DFT results

With r2SCAN, we obtain for KBaRe₂O₆ (space group P4/mmm) (nonmagnetic calculation) a formation enthalpy of -2.06 eV atom⁻¹. With r2SCAN, we obtain for Mn₄Fe₃ZnC₂ (space group Pmmm) a volumetric mass density of 6.71 g/cm³, an energy relative to competing phases of 108 meV per atom, an energy of cohesion of 4.32 eV atom⁻¹ and a total density of states (TDOS) at EF of 0.50 per eV per atom. With r2SCAN, we obtain for SrAu₂Sn₂ (space group I4/mmm) a volumetric mass density of 9.33 g/cm³, an energy relative to competing phases of 40 meV per atom, an energy of cohesion of 3.58 eV atom⁻¹ and a total density of states (TDOS) at EF of 0.33 per eV per atom. With HSE06, we obtain for LiBiBeO3 (space group P-1) a calculated band-gap energy of 3.96 eV. With HSE06, we obtain for KBaNbO₄ (space group P1̄) a calculated band-gap energy of 5.87 eV. With r2SCAN, we obtain for K₂SrHfO₄ (space group P2/c) a formation enthalpy of -2.81 eV atom⁻¹. With r2SCAN+U, we obtain for FeMo₂O₆ (space group P4̄2₁m) a volumetric mass density of 5.70 g/cm³ and an energy relative to competing phases of 11 meV per atom. With r2SCAN, we obtain for KNi₂Te₂ (space group I4/mmm) a volumetric mass density of 5.69 g/cm³, an energy relative to competing phases of 25 meV per atom, an energy of cohesion of 3.40 eV atom⁻¹ and a total density of states (TDOS) at EF of 0.34 per eV per atom. Calculations on NaCuNiF₆ (space group Pc) with r2SCAN+U yield a volume of 11.7 A^3/atom. Calculations on RhTi2Te4 (space group P-3m1) with r2SCAN+D4 yield a formation enthalpy of -0.68 eV atom⁻¹. With r2SCAN, we obtain for Na₂Ni₃Fe₂O₁₀ (space group C2) a formation enthalpy of -1.34 eV atom⁻¹. With r2SCAN, we obtain for cubic Laves phase YCo₂ a volumetric mass density of 7.44 g/cm³, an energy of cohesion of 4.61 eV atom⁻¹ and a total density of states (TDOS) at EF of 1.05 per eV per atom.